DD-r²SCANH with spin-orbit coupling predicts that Nb2SbS10 (space group P21212, orthorhombic) has an excess of the least direct gap over the band gap by DD-r2SCANH of 0.05 eV.

DD-r²SCANH gives ErZnAsO (space group P4/nmm, tetragonal) (remark: 4f levels left out) an excess of the least direct gap over the band gap by DD-r2SCANH of 0.02 eV.

DD-r²SCANH with spin-orbit coupling gives AgHg2GaS4 (space group I-42m, tetragonal) an excess of the least direct gap over the band gap by DD-r2SCANH of 0.01 eV.

DD-r²SCANH with spin-orbit coupling gives α-SrSiO3 an excess of the least direct gap over the band gap by DD-r2SCANH of 0.06 eV.

DD-r²SCANH with spin-orbit coupling gives Na6OTe2 (space group P-3m1, trigonal) an excess of the least direct gap over the band gap by DD-r2SCANH of 0.04 eV.

DD-r²SCANH gives TbHBr2 (space group P63/mmc) (remark: 4f levels left out) an excess of the least direct gap over the band gap by DD-r2SCANH of 0.11 eV.

DD-r²SCANH with spin-orbit coupling gives chalcopyrite MgGeP2 an excess of the least direct gap over the band gap by DD-r2SCANH of 0.00 eV.

DD-r²SCANH with spin-orbit coupling predicts that Ba3Sn2 (space group P43212, tetragonal) has an excess of the least direct gap over the band gap by DD-r2SCANH of 0.13 eV.

DD-r²SCANH with spin-orbit coupling gives NaBiO2 (space group C2/c, monoclinic) an excess of the least direct gap over the band gap by DD-r2SCANH of 0.00 eV.

DD-r²SCANH with spin-orbit coupling predicts that calcium-ferrite-type CaGa2O4 (space group Pnma, orthorhombic) has an excess of the least direct gap over the band gap by DD-r2SCANH of 0.09 eV.

DD-r²SCANH with spin-orbit coupling predicts that Bi2GeO5 (space group Cmc21, orthorhombic) has an excess of the least direct gap over the band gap by DD-r2SCANH of 0.19 eV.

DD-r²SCANH with spin-orbit coupling predicts that La2ReO5 (space group I4/m, tetragonal) has an excess of the least direct gap over the band gap by DD-r2SCANH of 0.01 eV.

DD-r²SCANH with spin-orbit coupling gives TaVO5 (space group P212121) an excess of the least direct gap over the band gap by DD-r2SCANH of 0.07 eV.

DD-r²SCANH with spin-orbit coupling predicts that Sc3InO6 (space group Cmc21, orthorhombic) has an excess of the least direct gap over the band gap by DD-r2SCANH of 0.16 eV.

DD-r²SCANH with spin-orbit coupling predicts that pyrochlore Lu2Ti2O7 has an excess of the least direct gap over the band gap by DD-r2SCANH of 0.03 eV.

DD-r²SCANH with spin-orbit coupling gives Cd3O(OH)4 (space group P-3m1, trigonal) an excess of the least direct gap over the band gap by DD-r2SCANH of 0.00 eV.

DD-r²SCANH with spin-orbit coupling predicts that Ba3Lu2MoO9 (space group P-3m1, trigonal) has an excess of the least direct gap over the band gap by DD-r2SCANH of 0.00 eV.

DD-r²SCANH with spin-orbit coupling predicts that Ag2AlBS4 (space group I-4, tetragonal) has an excess of the least direct gap over the band gap by DD-r2SCANH of 0.18 eV.

DD-r²SCANH with spin-orbit coupling gives SrBe2N2 (space group I4/mcm, tetragonal) an excess of the least direct gap over the band gap by DD-r2SCANH of 0.12 eV.

DD-r²SCANH with spin-orbit coupling predicts that Bi2Al4O9 (space group Pbam, orthorhombic) has an excess of the least direct gap over the band gap by DD-r2SCANH of 0.00 eV.

DD-r²SCANH with spin-orbit coupling predicts that CuBCl4 (space group P-42c) has an excess of the least direct gap over the band gap by DD-r2SCANH of 0.14 eV.

DD-r²SCANH with spin-orbit coupling gives Zn3In2O6 (space group P1, triclinic) an excess of the least direct gap over the band gap by DD-r2SCANH of 0.00 eV.

DD-r²SCANH with spin-orbit coupling predicts that AgIn3P2Se2 (space group P-4m2, tetragonal) has an excess of the least direct gap over the band gap by DD-r2SCANH of 0.00 eV.

DD-r²SCANH with spin-orbit coupling predicts that CaGa2S4 (space group Cccm) has an excess of the least direct gap over the band gap by DD-r2SCANH of 0.12 eV.